DFT results

## β-Si3N4(0001) with 6.0 NH2 and 6.0 NH per nm², reaction N-H* + Hf(OtBu)4 → N-Hf(OtBu)3* + tBuOH (first ligand exchange), 1.50 nm² cell
rev-vdW-DF2//r²SCAN+rVV10 results
remark: r2SCAN+rVV10 missed its lab check on barriers
activation barrier (from the adsorbed state): 0.99 eV
transition-state energy (relative to the separated reactants): 0.22 eV
reverse barrier (from the adsorbed products): 0.38 eV
overall barrier (largest rise from any state to a later one, desorption included): 0.99 eV

## cubic Si (silicon) (space group Fd-3m, No. 227), decohesion at a (100) layer of bismuth atoms substituting for silicon, 1.69 Bi atoms/nm² (1 per 4 primitive surface cells), charge-neutral supercell, cleaved between atomic layers 1.36 Å apart
HSE06 on r²SCAN geometries results
remark: not checked against measurements
change in the relaxed work of separation per Bi atom (its segregation energy from the crystal to the new surface, negative if it embrittles): -2.56 eV
relative change in the relaxed work of separation (from the pure crystal's): -24.1 %
relaxed work of separation (both faces together): 2.18 J/m²

## amorphous In-Ga-Zn-O (In:Ga:Zn = 2:2:1), Ga atom (bonded to 5 O; 2.92 Å from the defect) at interstitial H (charge +1; as a hydroxyl; nearest metals In at 2.3 Å, Ga at 2.6 Å, In at 2.6 Å, In at 2.7 Å and Ga at 2.9 Å)
LAK on r²SCAN geometries results
remark: such values missed their lab check; a learned potential made the glass
quadrupole coupling C_Q of ⁷¹Ga: 12.9 MHz

## (101)-oriented α-cristobalite SiO2 with a single-silanol surface concentration of 4.9 × 10¹⁴ cm⁻², C atom (in a molecule with no bond to the surface; bonded to O and 2 C; one of 2 alike) of intact adsorbed hexafluoroacetylacetone (enol), adsorption density 0.61 nm⁻²
r²SCAN ΔSCF on r²SCAN+rVV10 geometries results
remark: not checked against measurements; less sure, as electrons probably drifted into a level that the hole pulls down
core-level C 1s binding-energy shift (relative to C bonded to O and 2 C in gaseous Hhfac, 1.31, 1.36 and 1.52 Å from its heavy neighbours): -0.11 eV
final-state (screening) part of the C 1s shift (relative to C bonded to O and 2 C in gaseous Hhfac, 1.31, 1.36 and 1.52 Å from its heavy neighbours): -0.76 eV